Calculated properties

With Boltzmann equation in the hybrid HSE06, we obtain for AgZn3GaS5 [P1] a coherence fraction κC/κL at 300 K (HSE06, BTE) of 3.49 %, a lattice thermal conductivity anisotropy ratio κ_max/κ_min at 300 K (BTE, HSE06) of 1.31, a smallest principal value of the HSE06 BTE lattice thermal conductivity tensor at 300 K of 4.59 W/m-K, an avg. phonon linewidth/frequency (300 K, BTE, HSE06) of 1.99 %, an orientationally averaged κph at T = 300 K from the BTE with HSE06 force constants of 5.16 W/m-K and an average lattice thermal conductivity at 300 K for a grain size of 20 nm (HSE06) of 1.09 W/m-K.

With Boltzmann equation in the hybrid HSE06, we obtain for Sr4HfO6 [R-3c] a coherence fraction κC/κL at 300 K (HSE06, BTE) of 17.83 %, a κL,max/κL,min (HSE06, 300 K) of 1.52, a HSE06 lattice thermal conductivity along the least conductive direction at 300 K of 2.23 W/m-K, a HSE06 average phonon linewidth-to-frequency ratio at 300 K of 3.2 % and an orientationally averaged κph at T = 300 K from the BTE with HSE06 force constants of 2.61 W/m-K.

Calculations on LaTmO3 [Pnma] with Boltzmann equation in the hybrid HSE06 yield a coherence fraction κC/κL at 300 K (HSE06, BTE) of 21.70 %, a lattice thermal conductivity anisotropy ratio κ_max/κ_min at 300 K (BTE, HSE06) of 1.05, a smallest principal value of the HSE06 BTE lattice thermal conductivity tensor at 300 K of 2.22 W/m-K, an avg. phonon linewidth/frequency (300 K, BTE, HSE06) of 5.28 % and an average lattice thermal conductivity at 300 K (HSE06) of 2.29 W/m-K.

Calculations on marcasite-type RuSb2 with Boltzmann equation in the hybrid HSE06 yield a coherence fraction κC/κL at 300 K (HSE06, BTE) of 0.22 %, a lattice thermal conductivity anisotropy ratio κ_max/κ_min at 300 K (BTE, HSE06) of 1.15, a smallest principal value of the HSE06 BTE lattice thermal conductivity tensor at 300 K of 26.59 W/m-K, a HSE06 average phonon linewidth-to-frequency ratio at 300 K of 0.3 % and an average lattice thermal conductivity at 300 K (HSE06) of 28.28 W/m-K.

Calculations on LuAlO3 perovskite with Boltzmann equation in the hybrid HSE06 yield a coherence fraction κC/κL at 300 K (HSE06, BTE) of 4.93 %, a lattice thermal conductivity anisotropy ratio κ_max/κ_min at 300 K (BTE, HSE06) of 1.13, a smallest principal value of the HSE06 BTE lattice thermal conductivity tensor at 300 K of 9.78 W/m-K, an avg. phonon linewidth/frequency (300 K, BTE, HSE06) of 1.45 %, an orientationally averaged κph at T = 300 K from the BTE with HSE06 force constants of 10.59 W/m-K and an average lattice thermal conductivity at 300 K for a grain size of 20 nm (HSE06) of 3.74 W/m-K. Experimentally, it has a thermal conductivity of 11 W/(m K) (perovskite, 298 K, undoped, average of literature values).

With Boltzmann equation in the hybrid HSE06, we obtain for Zn2GeO4 [R-3] a coherence fraction κC/κL at 300 K (HSE06, BTE) of 8.24 %, a κL,max/κL,min (HSE06, 300 K) of 1.93, a HSE06 lattice thermal conductivity along the least conductive direction at 300 K of 5.23 W/m-K, a HSE06 average phonon linewidth-to-frequency ratio at 300 K of 1.4 % and an orientationally averaged κph at T = 300 K from the BTE with HSE06 force constants of 6.85 W/m-K.

With Boltzmann equation in the hybrid HSE06, we obtain for KNdO2 [R-3m] a coherence fraction κC/κL at 300 K (HSE06, BTE) of 2.80 %, a lattice thermal conductivity anisotropy ratio κ_max/κ_min at 300 K (BTE, HSE06) of 2.65, a smallest principal value of the HSE06 BTE lattice thermal conductivity tensor at 300 K of 3.01 W/m-K, an avg. phonon linewidth/frequency (300 K, BTE, HSE06) of 2.61 % and an average lattice thermal conductivity at 300 K (HSE06) of 6.33 W/m-K.

With Boltzmann equation in the hybrid HSE06, we obtain for Ca2BiMnO6 [Cmc2_1] a coherence fraction κC/κL at 300 K (HSE06, BTE) of 20.01 % and an avg. phonon linewidth/frequency (300 K, BTE, HSE06) of 3.95 %.

With Boltzmann equation in the hybrid HSE06, we obtain for tokyoite (Ba2MnV2O8(OH)) a coherence fraction κC/κL at 300 K (HSE06, BTE) of 28.30 % and an avg. phonon linewidth/frequency (300 K, BTE, HSE06) of 3.55 %.

With Boltzmann equation in the hybrid HSE06, we obtain for In2AlAs3 [I-4m2] a coherence fraction κC/κL at 300 K (HSE06, BTE) of 0.40 %, a lattice thermal conductivity anisotropy ratio κ_max/κ_min at 300 K (BTE, HSE06) of 1.54, a smallest principal value of the HSE06 BTE lattice thermal conductivity tensor at 300 K of 14.67 W/m-K, an avg. phonon linewidth/frequency (300 K, BTE, HSE06) of 0.60 % and an average lattice thermal conductivity at 300 K (HSE06) of 20.0 W/m-K.

With Boltzmann equation in the hybrid HSE06, we obtain for Rb2NaGaF6 [Fm-3m] a coherence fraction κC/κL at 300 K (HSE06, BTE) of 11.00 %, a lattice thermal conductivity anisotropy ratio κ_max/κ_min at 300 K (BTE, HSE06) of 1.00, a smallest principal value of the HSE06 BTE lattice thermal conductivity tensor at 300 K of 2.02 W/m-K, an avg. phonon linewidth/frequency (300 K, BTE, HSE06) of 5.70 % and an average lattice thermal conductivity at 300 K (HSE06) of 2 W/m-K.

With Boltzmann equation in the hybrid HSE06, we obtain for Ruddlesden-Popper Ba2SnO4 a coherence fraction κC/κL at 300 K (HSE06, BTE) of 4.15 %, a lattice thermal conductivity anisotropy ratio κ_max/κ_min at 300 K (BTE, HSE06) of 1.36, a smallest principal value of the HSE06 BTE lattice thermal conductivity tensor at 300 K of 4.30 W/m-K, an avg. phonon linewidth/frequency (300 K, BTE, HSE06) of 2.58 % and an average lattice thermal conductivity at 300 K (HSE06) of 5.32 W/m-K.

With Boltzmann equation in the hybrid HSE06, we obtain for CdCoP2O7 [C2] a coherence fraction κC/κL at 300 K (HSE06, BTE) of 19.30 % and an avg. phonon linewidth/frequency (300 K, BTE, HSE06) of 4.47 %.

Calculations on Ti2O(PO4)2 [C2/m] with Boltzmann equation in the hybrid HSE06 yield a coherence fraction κC/κL at 300 K (HSE06, BTE) of 11.62 %, a lattice thermal conductivity anisotropy ratio κ_max/κ_min at 300 K (BTE, HSE06) of 2.21, a smallest principal value of the HSE06 BTE lattice thermal conductivity tensor at 300 K of 3.65 W/m-K, an avg. phonon linewidth/frequency (300 K, BTE, HSE06) of 2.10 % and an average lattice thermal conductivity at 300 K (HSE06) of 5.38 W/m-K.

Calculations on anticotunnite Li2O with Boltzmann equation in the hybrid HSE06 yield a coherence fraction κC/κL at 300 K (HSE06, BTE) of 31.00 %, a lattice thermal conductivity anisotropy ratio κ_max/κ_min at 300 K (BTE, HSE06) of 1.16, a smallest principal value of the HSE06 BTE lattice thermal conductivity tensor at 300 K of 3.53 W/m-K, an avg. phonon linewidth/frequency (300 K, BTE, HSE06) of 7.50 % and an average lattice thermal conductivity at 300 K (HSE06) of 3.84 W/m-K.

With Boltzmann equation in the hybrid HSE06, we obtain for Na2MgSnS4 [I-4] a coherence fraction κC/κL at 300 K (HSE06, BTE) of 9.28 %, a lattice thermal conductivity anisotropy ratio κ_max/κ_min at 300 K (BTE, HSE06) of 1.14, a smallest principal value of the HSE06 BTE lattice thermal conductivity tensor at 300 K of 2.23 W/m-K, an avg. phonon linewidth/frequency (300 K, BTE, HSE06) of 3.33 % and an average lattice thermal conductivity at 300 K (HSE06) of 2.45 W/m-K.

With Boltzmann equation in the hybrid HSE06, we obtain for CaAl2O4 [Fd-3m] a coherence fraction κC/κL at 300 K (HSE06, BTE) of 13.13 %, a lattice thermal conductivity anisotropy ratio κ_max/κ_min at 300 K (BTE, HSE06) of 1.00, a HSE06 lattice thermal conductivity along the least conductive direction at 300 K of 8.44 W/m-K, an avg. phonon linewidth/frequency (300 K, BTE, HSE06) of 3.51 % and an orientationally averaged κph at T = 300 K from the BTE with HSE06 force constants of 8.44 W/m-K.

Calculations on MgGeAs2 [I-42d] with Boltzmann equation in the hybrid HSE06 yield a coherence fraction κC/κL at 300 K (HSE06, BTE) of 1.01 %, a lattice thermal conductivity anisotropy ratio κ_max/κ_min at 300 K (BTE, HSE06) of 1.14, a smallest principal value of the HSE06 BTE lattice thermal conductivity tensor at 300 K of 15.05 W/m-K, an avg. phonon linewidth/frequency (300 K, BTE, HSE06) of 0.61 % and an average lattice thermal conductivity at 300 K (HSE06) of 15.74 W/m-K.

With Boltzmann equation in the hybrid HSE06, we obtain for Ba2Ta2O7 [Cmcm] a coherence fraction κC/κL at 300 K (HSE06, BTE) of 15.33 %, an avg. phonon linewidth/frequency (300 K, BTE, HSE06) of 3.17 % and an average lattice thermal conductivity at 300 K (HSE06) of 3.35 W/m-K.

With Boltzmann equation in the hybrid HSE06, we obtain for Cd2ZnTe2Se [Cmc2_1] a coherence fraction κC/κL at 300 K (HSE06, BTE) of 2.37 %, a lattice thermal conductivity anisotropy ratio κ_max/κ_min at 300 K (BTE, HSE06) of 1.13, a smallest principal value of the HSE06 BTE lattice thermal conductivity tensor at 300 K of 3.97 W/m-K, an avg. phonon linewidth/frequency (300 K, BTE, HSE06) of 1.61 % and an average lattice thermal conductivity at 300 K (HSE06) of 4.21 W/m-K.

Calculations on MgBeTe2 [I-42d] with Boltzmann equation in the hybrid HSE06 yield a coherence fraction κC/κL at 300 K (HSE06, BTE) of 0.63 %, a κL,max/κL,min (HSE06, 300 K) of 1.15, a HSE06 lattice thermal conductivity along the least conductive direction at 300 K of 14.85 W/m-K, a HSE06 average phonon linewidth-to-frequency ratio at 300 K of 0.5 % and an orientationally averaged κph at T = 300 K from the BTE with HSE06 force constants of 16.31 W/m-K.

Calculations on Mg3MoN4 [Pmn2_1] with Boltzmann equation in the hybrid HSE06 yield a coherence fraction κC/κL at 300 K (HSE06, BTE) of 0.74 %, a lattice thermal conductivity anisotropy ratio κ_max/κ_min at 300 K (BTE, HSE06) of 1.26, a smallest principal value of the HSE06 BTE lattice thermal conductivity tensor at 300 K of 33.08 W/m-K, an avg. phonon linewidth/frequency (300 K, BTE, HSE06) of 0.67 %, an orientationally averaged κph at T = 300 K from the BTE with HSE06 force constants of 38.26 W/m-K and an average lattice thermal conductivity at 300 K for a grain size of 20 nm (HSE06) of 8.42 W/m-K.

With Boltzmann equation in the hybrid HSE06, we obtain for chalcopyrite CdSiAs2 [I-42d] a coherence fraction κC/κL at 300 K (HSE06, BTE) of 1.35 %, a κL,max/κL,min (HSE06, 300 K) of 1.11, a HSE06 lattice thermal conductivity along the least conductive direction at 300 K of 7.87 W/m-K, a HSE06 average phonon linewidth-to-frequency ratio at 300 K of 0.9 % and an orientationally averaged κph at T = 300 K from the BTE with HSE06 force constants of 8.47 W/m-K.

With Boltzmann equation in the hybrid HSE06, we obtain for Cd6PtO8 [Fm-3m] a coherence fraction κC/κL at 300 K (HSE06, BTE) of 8.46 %, a lattice thermal conductivity anisotropy ratio κ_max/κ_min at 300 K (BTE, HSE06) of 1.00, a smallest principal value of the HSE06 BTE lattice thermal conductivity tensor at 300 K of 4.70 W/m-K, a HSE06 average phonon linewidth-to-frequency ratio at 300 K of 4.1 % and an average lattice thermal conductivity at 300 K (HSE06) of 4.7 W/m-K.

Calculations on BaRu2O6 [P-31m] with Boltzmann equation in the hybrid HSE06 yield a coherence fraction κC/κL at 300 K (HSE06, BTE) of 3.00 % and a HSE06 average phonon linewidth-to-frequency ratio at 300 K of 1.2 %.

Calculations on alpha-Zr(SO4)2 with Boltzmann equation in the hybrid HSE06 yield a coherence fraction κC/κL at 300 K (HSE06, BTE) of 46.03 %, a lattice thermal conductivity anisotropy ratio κ_max/κ_min at 300 K (BTE, HSE06) of 1.39, a smallest principal value of the HSE06 BTE lattice thermal conductivity tensor at 300 K of 1.13 W/m-K, an avg. phonon linewidth/frequency (300 K, BTE, HSE06) of 6.67 % and an average lattice thermal conductivity at 300 K (HSE06) of 1.32 W/m-K.

Calculations on Gd2ZnTiO6 [P2_1/c] with Boltzmann equation in the hybrid HSE06 yield a coherence fraction κC/κL at 300 K (HSE06, BTE) of 15.23 % and an avg. phonon linewidth/frequency (300 K, BTE, HSE06) of 3.74 %.

With Boltzmann equation in the hybrid HSE06, we obtain for Hf2(CN2)N2 [P-3m1] a coherence fraction κC/κL at 300 K (HSE06, BTE) of 8.82 %, a lattice thermal conductivity anisotropy ratio κ_max/κ_min at 300 K (BTE, HSE06) of 1.01, a smallest principal value of the HSE06 BTE lattice thermal conductivity tensor at 300 K of 3.27 W/m-K, an avg. phonon linewidth/frequency (300 K, BTE, HSE06) of 4.34 %, an orientationally averaged κph at T = 300 K from the BTE with HSE06 force constants of 3.29 W/m-K and an average lattice thermal conductivity at 300 K for a grain size of 20 nm (HSE06) of 2.13 W/m-K.

With Boltzmann equation in the hybrid HSE06, we obtain for BaCu2O2 [I41/amd] a coherence fraction κC/κL at 300 K (HSE06, BTE) of 13.10 %, a lattice thermal conductivity anisotropy ratio κ_max/κ_min at 300 K (BTE, HSE06) of 1.54, a smallest principal value of the HSE06 BTE lattice thermal conductivity tensor at 300 K of 1.81 W/m-K, an avg. phonon linewidth/frequency (300 K, BTE, HSE06) of 4.96 % and an average lattice thermal conductivity at 300 K (HSE06) of 2.5 W/m-K.

With Boltzmann equation in the hybrid HSE06, we obtain for Mg4TiN4 [P-1] a coherence fraction κC/κL at 300 K (HSE06, BTE) of 4.77 %, a lattice thermal conductivity anisotropy ratio κ_max/κ_min at 300 K (BTE, HSE06) of 1.23, a smallest principal value of the HSE06 BTE lattice thermal conductivity tensor at 300 K of 11.83 W/m-K, an avg. phonon linewidth/frequency (300 K, BTE, HSE06) of 1.17 % and an average lattice thermal conductivity at 300 K (HSE06) of 12.9 W/m-K.

Calculations on AgIn2SbTe2 [I-4m2] with Boltzmann equation in the hybrid HSE06 yield a coherence fraction κC/κL at 300 K (HSE06, BTE) of 2.14 %, a lattice thermal conductivity anisotropy ratio κ_max/κ_min at 300 K (BTE, HSE06) of 1.64, a smallest principal value of the HSE06 BTE lattice thermal conductivity tensor at 300 K of 2.16 W/m-K, a HSE06 average phonon linewidth-to-frequency ratio at 300 K of 3.0 % and an average lattice thermal conductivity at 300 K (HSE06) of 3.07 W/m-K.

Calculations on KPrTe2 [R-3m] with Boltzmann equation in the hybrid HSE06 yield a coherence fraction κC/κL at 300 K (HSE06, BTE) of 3.67 %, a lattice thermal conductivity anisotropy ratio κ_max/κ_min at 300 K (BTE, HSE06) of 2.21, a smallest principal value of the HSE06 BTE lattice thermal conductivity tensor at 300 K of 1.23 W/m-K, an avg. phonon linewidth/frequency (300 K, BTE, HSE06) of 1.78 % and an average lattice thermal conductivity at 300 K (HSE06) of 2.22 W/m-K.